Computed values

formula	symmetry	system	method	result	experiment
HBO₂	No. 166	-	r2SCAN+U	density 3.30 g/cm³	HBO2 (phase not stated): density 2.486 g/cm³
CdZn₂WN₄	No. 31	-	DFT-HSE06	calculated least direct gap 3.43 eV	-
Ga₃Al	No. 8	-	r2SCAN, from the Fermi surface	mean plasma frequency 4.52 eV	-
BaLa5In2	P4/mmm	-	DFT-PBEsol	logarithmic mean energy of the phonons that couple 6.5 meV; London penetration depth without defects 89 nm; coherence length without defects 29 nm; spread of the superconducting gap over the Fermi surface 32 %; product of λ and the phonons' mean square energy 66 meV²	-
TiGeTe	No. 129	-	optB86b-vdW	net magnetic moment 0.00 μB per atom	-
LiCuBe4	F-43m	spin-orbit: if heavy	DFT-r2SCAN	resistivity at 300 K of a square wire 8 nm wide in r2SCAN, with any correction for spin-orbit coupling 40.9 μΩ cm	-
Cd₂AsI	No. 115	-	DFT-HSE06	calculated least direct gap 1.43 eV; calculated band gap with spin-orbit coupling 1.27 eV	-
Mg₅Zn(NO₃)(OH)₇F₄	No. 4	-	DFT-r2SCAN	net magnetic moment 0.00 μB per atom	-
BaIn₂Te₂	No. 166	-	DFT-HSE06	calculated band gap 0.96 eV	-
Ca3Si2O4(CN2)3	P-31m	(10-10) surface	DFT-r2SCAN	surface energy 0.49 J/m²	-
LiAlSi₅	No. 36	-	DFT-r2SCAN	net magnetic moment 0.00 μB per atom	-
NaUF₄	No. 143	-	r2SCAN+U	calculated band gap 1.94 eV	-
ThHf₈Se₁₈	No. 166	start: r²SCAN, carriers: electrons	G0W0@r2SCAN, with spin-orbit coupling where it matters, at 300 K	density-of-states mass of the electrons by G0W0 2.25 mₑ	-
TlHf₂V₃O₁₂	No. 167	-	DFT-HSE06	calculated least direct gap 4.34 eV; calculated band gap with spin-orbit coupling 4.20 eV	-
Be₅Se₄S	No. 115	-	r2SCAN+rVV10	bulk modulus 85 GPa	-
Ir₃Ge₂Te	No. 14	spin polarization neglected	r2SCAN+rVV10	density 13.86 g/cm³; cohesive energy 5.77 eV/atom; states at Fermi level 0.333 per eV per atom	-
Ca6C3N2	Ibca	-	DFT-HSE06	volume 19.2 Å³ per atom	-
SrCaAlGeO₆	No. 216	-	r2SCAN+rVV10	plasma frequency along a 2.47 eV; plasma frequency along b 2.47 eV; plasma frequency along c 2.47 eV; highest plasma frequency of any direction 2.47 eV	-
CsBr₂Cl₅	No. 2	(01-2) surface plane	r2SCAN+rVV10	surface energy 0.19 J/m²	-
Al₂TiO₅	No. 15	-	DFT-r2SCAN	electronic permittivity 4.30; lowest optical vibration at Γ 89 cm⁻¹; highest vibration at Γ, with the longitudinal shift 918 cm⁻¹; lowest polar vibration 89 cm⁻¹; static birefringence 5.02	-
Zr₃CdO	No. 63	spin-orbit: if heavy	anisotropic Eliashberg theory in r2SCAN	superconducting temperature by anisotropic Eliashberg theory in r2SCAN, with any correction for spin-orbit coupling 0.4 K	-
ζ-Fe2N-type W₂C	-	(121) surface plane	DFT-r2SCAN	work function 4.80 eV	W2C (phase not stated): work function 4.58 eV (Richardson constant 190 A/cm2K2)
SnGeSeS	R3m	-	strained cells' levels (r2SCAN, without spin-orbit coupling)	electrons' deformation potential 2.6 eV	-
K₅TaO₄	No. 125	-	DFT-r2SCAN	least plasma energy over polarisations 0.59 eV; ratio of the second-greatest to the greatest of the three principal plasma energies 1; share of sunlight that a flat surface absorbs 56 %; transmittance of daylight through a film 10 nm thick 89 %; plasmonic quality −ε1/ε2 at 633 nm 0.20; reflectance at 633 nm 29 %	-
Ni2Be11	I-43m	-	DFT-r2SCAN	formation energy -0.23 eV per atom	-
MgAuZn₂	No. 216	-	DFT-r2SCAN	spin polarisation of the current, negative for the minority spin 0.00 %; lowest plasma frequency of any direction 8.81 eV; highest plasma frequency of any direction 8.81 eV; resistivity times mean free path 9.1 10⁻¹⁶ Ω m²; resistivity times mean free path, along the best axis 9.1 10⁻¹⁶ Ω m²; resistivity times mean free path, along the worst axis 9.1 10⁻¹⁶ Ω m²	-
B₃N₂	No. 220	-	DFT-HSE06	volume 8.7 Å³ per atom	-
AgTe₂	No. 164	(01-11) surface plane	r2SCAN+rVV10	surface energy 0.33 J/m²	-
Cs₃ZrTeI₅	No. 65	-	DFT-HSE06	calculated band gap 1.79 eV	-
FeTi₄Ge₂TaO₁₆	No. 12	-	PBEsol+U, on the structure from r2SCAN+U, of the electrons alone, at long wavelengths	refractive index 2.583; birefringence 0.285	-
Mg₄IrPd	No. 97	-	revTPSS	volume 18.6 Å³ per atom	-
YAg₃OBr₄	No. 129	-	DFT-r2SCAN	volume 23.1 Å³ per atom	-